Formula, System, Method, Remark, Result
silicon (100) surface in the 2×1 reconstruction with one hydrogen atom at each end of every dimer, "etch step (*Si)2(*SiH)SiF + HF(g) → (*Si)(*SiH)SiF2 + *SiH (HF breaking the Si-Si back bond; doped with As; As in place of a subsurface Si, two bonds from the site), computational cell spanning 1.18 nm² in the surface plane", r2SCAN+rVV10, "this method missed its lab check on barriers; a lower path may exist; a state is metallic, and so sensitive to the k-mesh; for very heavy doping, and the dopant's effect is uncertain by about 0.1 eV", ΔE‡ relative to the adsorbed reactants 1.59 eV; ΔE‡ measured from the separated reactants 1.20 eV; reverse barrier height 1.96 eV
amorphous SiO2 with 4.1 OH per nm², "reaction OctSH → C8H17S* + H* (by S-H scission, opening one of the surface's Si-O bonds; OctSH = 1-octanethiol), 2.90 nm² cell", HSE06-D3(BJ)//r2SCAN+rVV10, r2SCAN+rVV10 missed its lab check on barriers; a lower path may exist; one patch of a glass that a learned potential made; the slab has a lower form, transition-state energy relative to the adsorbed state 1.91 eV; transition-state energy referenced to the reactants at infinite separation 0.73 eV
Si0.5Ge0.5(100)-(2×1) with the dangling bond of each dimer atom saturated by one H, "reaction Ge-H* + AsH3 → Ge-AsH2* + H2, cell footprint 1.22 nm²", rev-vdW-DF2//r2SCAN+rVV10, r2SCAN+rVV10 missed its lab check on barriers; one random arrangement of the alloy, transition-state energy relative to the adsorbed state 1.66 eV; transition-state energy referenced to the reactants at infinite separation 1.45 eV
Si3N4 in non-crystalline form, "reaction Si-N + H2S → Si-SH + H-N of one molecule with one Si-N bond, representative scissile bond of 1.81 Å, attacked Si center 4-fold coordinated by N, departing N 3-fold by Si, angled 114° and 125° from that bond", PBE0-D3(BJ) on r2SCAN+rVV10 geometries, "barely checked against measurements; a learned potential made the glass; other bonds change too; probably about 0.2 eV too low, to judge by coupled cluster on molecules; the highest of 2 saddles; includes the molecule's move from another atom, where it may react more easily; a higher saddle may lie on the way", barrier height from the molecule's lowest-energy configuration adjacent to the bond 0.99 eV
"amorphous-phase HfO2, θ(F) = 6.7 nm⁻²", "etch step *HfF4 + *O + HF(g) + H2O(g) → *HfF4-F + *O-H + H2O(g) (HF splitting its H-F bond over HfF4 and O, with H2O as the proton's relay), bonded neighbors of one Hf in the initial state: O (1.96, 2.03, 2.03 Å), F (2.16, 2.18, 2.25, 2.43 Å), lateral cell area 1.19 nm²", ωB97M-V//r2SCAN+rVV10, "not checked against measurements; a barrierless path may exist; a higher saddle may lie on the way; one patch of a glass that a learned potential made; one site of one small amorphous model; the saddle covers only a later part of the step; the surface is metastable, as it has a lower form", intrinsic barrier from the adsorbed state 0.34 eV; energy of the TS referenced to the separated reactants -1.54 eV
clean Ge(001)-2×1, "reaction NH3(g) → NH2* + H* (dissociative adsorption) at neighbouring atoms of two dimers in one row (bare Ge and bare Ge), 2.56 nm² cell", rev-vdW-DF2//r2SCAN+rVV10, r2SCAN+rVV10 missed its lab check on barriers, forward reaction barrier from the adsorbed state 1.26 eV; apparent barrier referenced to separated reactants 0.25 eV; activation energy of the reverse reaction 0.73 eV
amorphous Al2O3 surface with an OH density of 7.2 nm⁻², "reaction C4H11Si* + H* → C4H10 + H2Si* at a full inhibitor layer of butylsilane (bound by SiH3(nBu) + H* → SiC4H11* + H2; 2.7 per nm²), cell footprint 1.11 nm²", ωB97M-V//r2SCAN+rVV10, r2SCAN+rVV10 missed its lab check on layers' densities and losses; one patch of a glass that a learned potential made; the slab has a lower form, "activation barrier 1.93 eV; reaction energy before product desorption -0.52 eV; energy change of reaction, with the gaseous product released from the surface 0.19 eV; product desorption energy 0.71 eV"
otherwise adsorbate-free GaN(10-10) surface, "reaction SiH3* + H* → SiH2* + H2(g) (elimination from an adsorbed fragment; the group's H leaves with the other site's H) at two bonded surface atoms (Ga-H and N-SiH3), cell cross-section 1.32 nm² parallel to the surface", rev-vdW-DF2//r2SCAN+rVV10, not checked against measurements, activation energy 1.95 eV; ΔE‡_rev (adsorbed products) 0.05 eV; effective energy barrier including the desorption step (largest climb from any state to any later state) 2.09 eV
bare (100) face of TiN, "reaction MoOCl4 → MoOCl3* + Cl* at a full inhibitor layer of butylphosphonic acid (bound by BuPO3H2 → PC4H10O3* + ½ H2; 5.6 per nm²), cell footprint 1.78 nm²", rev-vdW-DF2//r2SCAN+rVV10, "not checked against measurements; a surface atom is drawn up, over an unknown barrier; from a constrained structure, not a true saddle; its electronic state is in doubt; the adsorbed precursor is ionized, so this holds only at about one per cell", transition-state energy relative to the adsorbed state 6.36 eV